Computed values

| compound | case | functional | remark | result |
|---|---|---|---|---|
| rhombohedral InGaZnO4 (R3m) with W substituting for 11.1% of the Zn (1.4×10²¹ dopants per cm³) | crystal with Ga and Zn in separate layers, periodic array of neutral dopants, at the undoped r2SCAN lattice, site symmetry m | r²SCAN | not checked against measurements; the cell's shape limits the site symmetry | ⟨dNN⟩ around W 1.999 Å; smallest first-neighbour distance around tungsten 1.931 Å; d_max(W–NN) 2.183 Å; W off-centering distance 0.13 Å; mean undoped-host bond length at the substitution site 1.987 Å |
| R3m InGaZnO4 with W substituted for 6.25% of the In atoms (7.7×10²⁰ cm⁻³) | crystal with Ga and Zn in separate layers, periodic array of neutral dopants, at the undoped r2SCAN lattice, site symmetry 3m | r²SCAN | not checked against measurements | ⟨dNN⟩ around W 2.090 Å; smallest first-neighbour distance around tungsten 2.084 Å; d_max(W–NN) 2.095 Å; W off-centering distance 0.02 Å; total magnetization per dopant atom 2.39 μ_B; mean undoped-host bond length at the substitution site 2.188 Å |